{"formula": "Cs2Na3LiSbAs", "sg": "Pm", "xc": "r2SCAN+D3(BJ)", "remark": "doubtful", "one-third of the trace of the high-frequency dielectric tensor": 6.100, "direction-averaged n(0)": 2.470}
{"formula": "Si3CO8", "sg": "P1", "xc": "DFT (PBEsol)", "one-third of the trace of the high-frequency dielectric tensor": 2.280, "direction-averaged n(0)": 1.510}
{"formula": "MgCd3S4", "sg": "P-43m", "xc": "r2SCAN meta-GGA", "one-third of the trace of the high-frequency dielectric tensor": 4.948, "direction-averaged n(0)": 2.224, "linear birefringence (e-ray index minus o-ray index)": 0.000}
{"formula": "KAuH3", "sg": "I4/mmm, no. 139", "xc": "DFT (PBEsol)", "remark": "doubtful", "one-third of the trace of the high-frequency dielectric tensor": 9.387, "direction-averaged n(0)": 3.064}
{"formula": "CaV2O6", "sg": "C2/m, no. 12", "xc": "PBEsol+U+D3(BJ)-ATM", "one-third of the trace of the high-frequency dielectric tensor": 3.859, "direction-averaged n(0)": 1.964}
{"formula": "Fe2P-type BaCl2", "xc": "DFT (PBEsol)", "one-third of the trace of the high-frequency dielectric tensor": 3.415, "direction-averaged n(0)": 1.848, "linear birefringence (e-ray index minus o-ray index)": -0.024, "observed": "BaCl2 (monoclinic): refractive index 1.7361 (anisotropic crystal)"}
{"formula": "K2ScBiTe4", "sg": "P2/m", "xc": "DFT (PBEsol)", "one-third of the trace of the high-frequency dielectric tensor": 9.753, "direction-averaged n(0)": 3.123}
{"formula": "Ba6In4AsP7", "sg": "P1", "xc": "DFT (PBEsol)", "remark": "doubtful", "one-third of the trace of the high-frequency dielectric tensor": 10.25, "direction-averaged n(0)": 3.201}
{"formula": "SrPb3S4", "sg": "R-3m", "case": "+1% uniaxial strain along [1-100]", "xc": "r2SCAN meta-GGA", "remark": "doubtful", "one-third of the trace of the high-frequency dielectric tensor": 9.123, "direction-averaged n(0)": 3.020}
{"formula": "Sr3SiO5", "sg": "I4/mcm", "xc": "r2SCAN+D3(BJ)", "one-third of the trace of the high-frequency dielectric tensor": 3.274, "direction-averaged n(0)": 1.809, "linear birefringence (e-ray index minus o-ray index)": -0.003, "observed": "Sr3SiO5 (P4/ncc): refractive index 1.795 (at 589 nm, greatest principal value)"}
{"formula": "FrNaSe", "sg": "P4/nmm", "xc": "r2SCAN meta-GGA", "one-third of the trace of the high-frequency dielectric tensor": 3.998, "direction-averaged n(0)": 2.000, "linear birefringence (e-ray index minus o-ray index)": -0.008}
{"formula": "YLuVAsO8", "sg": "I-4m2, no. 119", "xc": "LDA+U", "one-third of the trace of the high-frequency dielectric tensor": 4.046, "direction-averaged n(0)": 2.011, "linear birefringence (e-ray index minus o-ray index)": 0.181}
{"formula": "Ca4H6BrCl", "sg": "C2/m, no. 12", "case": "under biaxial strain of -0.75% in the (010) plane", "xc": "HLE16", "one-third of the trace of the high-frequency dielectric tensor": 4.200, "direction-averaged n(0)": 2.049}
{"formula": "Fr2TlGaCl6", "sg": "Fm-3m, no. 225", "xc": "AK13", "one-third of the trace of the high-frequency dielectric tensor": 2.856, "direction-averaged n(0)": 1.690, "linear birefringence (e-ray index minus o-ray index)": 0.000}
{"formula": "ordered CaSe0.25Te0.75", "sg": "Cmmm, no. 65", "xc": "DFT-LDA", "remark": "doubtful", "one-third of the trace of the high-frequency dielectric tensor": 6.972, "direction-averaged n(0)": 2.640}
{"formula": "Rb2PdF2IBr", "sg": "Pm, no. 6", "xc": "DFT-LDA", "remark": "doubtful", "one-third of the trace of the high-frequency dielectric tensor": 3.481, "direction-averaged n(0)": 1.866}
{"formula": "Ca3AsF3", "sg": "P21/m, no. 11", "xc": "r2SCAN meta-GGA", "remark": "doubtful", "one-third of the trace of the high-frequency dielectric tensor": 3.912, "direction-averaged n(0)": 1.978}
{"formula": "NaCa2AsO", "sg": "P4/mmm", "xc": "SOGGA", "remark": "doubtful", "one-third of the trace of the high-frequency dielectric tensor": 8.630, "direction-averaged n(0)": 2.938}
{"formula": "LiGaSeS", "sg": "I212121", "xc": "DFT (PBEsol)", "one-third of the trace of the high-frequency dielectric tensor": 5.550, "direction-averaged n(0)": 2.356}
{"formula": "ordered Si0.5Ge1.5N2O", "sg": "P1, no. 1", "xc": "r2SCAN meta-GGA", "one-third of the trace of the high-frequency dielectric tensor": 3.816, "direction-averaged n(0)": 1.954}
{"formula": "ordered Fr3OI0.5Br0.5", "sg": "P-6m2, no. 187", "xc": "r2SCAN meta-GGA", "one-third of the trace of the high-frequency dielectric tensor": 3.435, "direction-averaged n(0)": 1.853}
{"formula": "YAgTeSe", "sg": "Cmm2", "xc": "r2SCAN+D3(BJ)-ATM", "remark": "doubtful", "one-third of the trace of the high-frequency dielectric tensor": 9.066, "direction-averaged n(0)": 3.011}
{"formula": "ordered Ba0.5Sr2.5SiO5", "sg": "Fmm2, no. 42", "xc": "SOGGA11", "one-third of the trace of the high-frequency dielectric tensor": 3.544, "direction-averaged n(0)": 1.883}
{"formula": "Ca2MgS3", "sg": "P-3m1, no. 164", "xc": "DFT-LDA", "one-third of the trace of the high-frequency dielectric tensor": 5.403, "direction-averaged n(0)": 2.325, "linear birefringence (e-ray index minus o-ray index)": 0.007}
{"formula": "KAuSe2", "sg": "P4/mbm, no. 127", "case": "under biaxial strain of -3% in the (100) plane", "xc": "DFT (PBEsol)", "remark": "doubtful", "one-third of the trace of the high-frequency dielectric tensor": 8.102, "direction-averaged n(0)": 2.846}
{"formula": "BaSrMgAs2", "sg": "Cmc21", "xc": "DFT (PBEsol)", "remark": "doubtful", "one-third of the trace of the high-frequency dielectric tensor": 9.293, "direction-averaged n(0)": 3.049}
{"formula": "ScInN2", "sg": "P4/nmm", "xc": "r2SCAN+D3(BJ)", "remark": "doubtful", "one-third of the trace of the high-frequency dielectric tensor": 8.479, "direction-averaged n(0)": 2.912}
{"formula": "Cd4ZnS4Se", "sg": "R3m", "case": "+3.6% biaxial strain in the (0001) plane", "xc": "DFT (PBEsol)", "remark": "doubtful", "one-third of the trace of the high-frequency dielectric tensor": 6.822, "direction-averaged n(0)": 2.612}
{"formula": "Al4NAs2Sb", "sg": "I-42m", "case": "at 0.5 GPa", "xc": "EV93", "one-third of the trace of the high-frequency dielectric tensor": 10.28, "direction-averaged n(0)": 3.205}
{"formula": "NaAlSe2", "sg": "I4/mcm, no. 140", "xc": "r2SCAN meta-GGA", "one-third of the trace of the high-frequency dielectric tensor": 4.982, "direction-averaged n(0)": 2.232, "linear birefringence (e-ray index minus o-ray index)": 0.189}
{"formula": "Rb2NaRhBr6", "sg": "P-3m1", "xc": "DFT-LDA", "one-third of the trace of the high-frequency dielectric tensor": 3.810, "direction-averaged n(0)": 1.952}
{"formula": "NaLi2AcP2", "sg": "P-3m1, no. 164", "xc": "DFT (PBEsol)", "remark": "doubtful", "one-third of the trace of the high-frequency dielectric tensor": 10.28, "direction-averaged n(0)": 3.206}